When an Os-for-Hf substitution (OsHf) in baddeleyite-type hafnium oxide (charge +2, spin 1, about C1 symmetry, nucleus: O with 1 Os at 2.09 Å, 3 Hf at 2.22 to 2.30 Å and 2 O at 2.38 to 2.39 Å, 2.09 Å from the atom with the most spin) is calculated with DD-PBE0 on HSE06 geometries, the isotropic ¹⁷O HFCC is 1.17 MHz, the uniaxial hyperfine constant b of the oxygen-17 nucleus (A∥ = a + 2b) is 3.43 MHz, the nuclear quadrupole coupling constant of ¹⁷O is -6.48 MHz and the atomic spin population (Voronoi partitioning) is 0.003 electrons.